Computed values

| compound | symmetry | method | result |
|---|---|---|---|
| CaZn(AsO4)(OH) | P212121 | r2SCAN | principal component of the electric field gradient at the calcium site -3.08 ×10²¹ V/m²; (Vxx − Vyy)/Vzz at the Ca site 0.27; Ca quadrupolar coupling magnitude 3.04 MHz; highest zero-field quadrupole resonance frequency of the Ca nuclei 0.645 MHz; principal component of the electric field gradient at the zinc site -9.50 ×10²¹ V/m²; (Vxx − Vyy)/Vzz at the Zn site 0.21 |
| La3PtNTe | P21/m | r2SCAN+rVV10 | average atomic basin volume of lanthanum from Bader analysis 26.2 Å^3; average atomic basin volume of platinum from Bader analysis 38.3 Å^3; average atomic basin volume of nitrogen from Bader analysis 16.3 Å^3; average atomic basin volume of tellurium from Bader analysis 49.8 Å^3 |